crystal  symmetry  system  functional  remark  vertical emission energy if radiative (electron capture at charge 0) [eV]  vertical photoionization energy (hole release from charge 0) [eV]
tetragonal strontium titanate  I4/mcm  substitutional Co impurity at the Ti site, spin state with total moment 3 μB for defect charge 0 and 4 μB for defect charge -1, metastable form of the defect at charge 0  DD-r2SCAN  depends on the cell's size; may include a distortion of the host itself; such values missed their lab check  1.65  2.10